Computed values

ordered In$_{0.5}$Ga$_{0.5}$Se in P3m1, No. 156 (shear strain of +1.5% between the [11$\bar{2}$0] and [0001] directions) was studied in LDA, where its calculated minimum direct energy gap equals 0.317 eV.